DFT results

Hf(NMe2)4 adsorbed on bare tetragonal SrTiO3(001), SrO-ended, molecular adsorbate, areal density 0.83 nm⁻²
functional: r2SCAN+rVV10
remark: the real surface's reconstruction is left out
largest change in C-N bond length on adsorption: 0.011 Å